First-principles data

compound & space group & system & method & remark & result \\
\hline
Sr2SnO4 & P42/ncm & Ru substituting for Sn, 1 in 4 & TASK & - & total magnetization of the cell 2 μ_B; largest local magnetic moment (spin contribution) 1.536 μ_B \\
β-Sr2SiO4 & P21/c & Hf substituting for Sr (8-fold site), 1 in 8 & r2SCAN meta-GGA & - & total magnetization of the cell 2 μ_B \\
RbLiCrO4 & P63 & N substituting for O (5-fold site), 1 in 24 & OFR2 & - & total magnetization of the cell 1 μ_B; largest local magnetic moment (spin contribution) 0.525 μ_B \\
chalcopyrite AlAgS$_2$ & I$\bar{4}$2d, tetragonal & $\mathrm{Te_{Al}}$ defect, on 1 of 10 sublattice sites & WC & - & total magnetization of the cell 1 μ_B; largest local magnetic moment (spin contribution) 0.413 μ_B \\
monoclinic Zn$_2$Cd$_3$MgO$_6$ & Pm, monoclinic & $\mathrm{Fe_{Zn}}$ defect (site 1 of 2), on 1 of 4 sublattice sites & r2SCAN+rVV10 & doubtful: the moment doesn't fit the electron count, so bands are partly filled on this k-mesh & total magnetization of the cell 4.875 μ_B; largest local magnetic moment (spin contribution) 3.777 μ_B \\
geikielite (TiMgO$_3$) & - & $\mathrm{Cd_{Ti}}$ defect, 7.14% Cd doping & DFT (PBEsol) & - & total magnetization of the cell 2 μ_B; largest local magnetic moment (spin contribution) 0.295 μ_B \\
orthorhombic AlIn$_7$P$_4$As$_4$ & Cmm2, orthorhombic & neutral $\mathrm{Vac_{P}}$ defect (next to 4 In), 32-atom host supercell & AK13 & doubtful & total magnetization of the cell 0.335 μ_B; largest local magnetic moment (spin contribution) 0.058 μ_B \\
monoclinic Al$_3$Ga$_3$PAs$_5$ & Pm, monoclinic & neutral $\mathrm{Vac_{Ga}}$ defect (next to 3 As and 1 P), 24-atom host supercell & PBEsol+D3 & doubtful & total magnetization of the cell 0.076 μ_B; largest local magnetic moment (spin contribution) 0.041 μ_B \\
L10 PtCo & P4/mmm, tetragonal & $\mathrm{Au_{Co}}$ defect, on 1 of 16 sublattice sites & r2SCAN+rVV10 & - & total magnetization of the cell 37.19 μ_B; largest local magnetic moment (spin contribution) 2.216 μ_B \\
rhombohedral IrCaSr$_3$O$_6$ & R$\bar{3}$c, rhombohedral & $\mathrm{P_{O}}$ defect, on 1 of 24 sublattice sites & DFT (PBEsol) & doubtful: the moment doesn't fit the electron count, so bands are partly filled on this k-mesh & total magnetization of the cell 2.889 μ_B; largest local magnetic moment (spin contribution) 0.464 μ_B \\
tetragonal VNa$_2$KO$_4$ & I$\bar{4}$2m, tetragonal & $\mathrm{Hg_{Na}}$ defect, on 1 of 8 sublattice sites & r2SCAN+D3(BJ)-ATM & - & total magnetization of the cell 1 μ_B; largest local magnetic moment (spin contribution) 0.254 μ_B \\
tetragonal TaSr$_7$O$_8$ & I4/mmm, tetragonal & long dopant–dopant distance & DFT (PBEsol) & doubtful & total magnetization of the cell 0.237 μ_B; largest local magnetic moment (spin contribution) 0.125 μ_B; pair binding energy (negative = bound) -0.962 eV \\
trigonal Cd$_2$KCsSb$_2$ & P$\bar{3}$m1, trigonal & $\mathrm{In_{Cd}}$ defect, on 1 of 8 sublattice sites & r2SCAN meta-GGA & doubtful: the moment doesn't fit the electron count, so bands are partly filled on this k-mesh & total magnetization of the cell 0.556 μ_B; largest local magnetic moment (spin contribution) 0.110 μ_B \\
orthorhombic Zn$_2$Cd$_3$Se$_4$Te & Imm2, orthorhombic & neutral $\mathrm{Te_{Cd}}$ defect (next to 2 Se and 2 Te), 30-atom host supercell & r2SCANh & doubtful: the moment doesn't fit the electron count, so bands are partly filled on this k-mesh & total magnetization of the cell 1 μ_B; largest local magnetic moment (spin contribution) 0.304 μ_B \\
orthorhombic Zn$_3$SeTe$_2$ & Pmm2, orthorhombic & $\mathrm{Bi_{Te}}$ defect (site 2 of 3), on 1 of 8 sublattice sites & DFT (PBEsol) & doubtful & total magnetization of the cell 0.223 μ_B; largest local magnetic moment (spin contribution) 0.048 μ_B \\
rhombohedral GaMn$_3$N & R$\bar{3}$m, rhombohedral & $\mathrm{C_{N}}$ defect, on 1 of 7 sublattice sites & HSE03 & - & total magnetization of the cell 66.59 μ_B; largest local magnetic moment (spin contribution) 3.009 μ_B \\
monoclinic V$_2$CaO$_6$ & C2/m, monoclinic & $\mathrm{Cr_{V}}$ defect, on 1 of 6 sublattice sites & DFT (PBEsol) & - & total magnetization of the cell 1 μ_B; largest local magnetic moment (spin contribution) 0.737 μ_B \\
tetragonal In$_2$BP$_3$ & I$\bar{4}$m2, tetragonal & $\mathrm{Zn_{In}}$ defect, on 1 of 10 sublattice sites & r2SCAN meta-GGA & doubtful: the moment doesn't fit the electron count, so bands are partly filled on this k-mesh & total magnetization of the cell 0.849 μ_B; largest local magnetic moment (spin contribution) 0.046 μ_B \\
GaPO2S2 & P1 & neutral Cu interstitial, 36-atom cell & DFT (PBEsol) & - & total magnetization of the cell 1 μ_B; largest local magnetic moment (spin contribution) 0.116 μ_B \\
trigonal Cu$_3$FrS$_2$ & P$\bar{3}$m1, trigonal & neutral $\mathrm{Cu_{i}}$ defect, 36-atom host supercell & r2SCAN+D3(BJ)-ATM & - & total magnetization of the cell 1 μ_B; largest local magnetic moment (spin contribution) 0.152 μ_B \\
cubic Fe$_4$ZnMnO$_8$ & F$\bar{4}$3m, cubic & $\mathrm{Pt_{Fe}}$ defect, on 1 of 8 sublattice sites & r2SCAN+rVV10 & - & total magnetization of the cell 44 μ_B; largest local magnetic moment (spin contribution) 4.235 μ_B \\
monoclinic ZnMg$_2$S$_3$ & Cc, monoclinic & $\mathrm{Cu_{Zn}}$ defect, on 1 of 6 sublattice sites & DFT (PBEsol) & - & total magnetization of the cell 1 μ_B; largest local magnetic moment (spin contribution) 0.367 μ_B \\
orthorhombic CaKCl$_3$ & Cmcm, orthorhombic & neutral $\mathrm{Vac_{Ca}}$ defect, 30-atom host supercell & r2SCAN meta-GGA & - & total magnetization of the cell 2 μ_B \\
ilmenite TiNiO$_3$ & R$\bar{3}$, rhombohedral & $\mathrm{Pd_{Ni}}$ defect, on 1 of 8 sublattice sites & r2SCAN meta-GGA & not the ground state & total magnetization of the cell 16 μ_B; largest local magnetic moment (spin contribution) 1.662 μ_B \\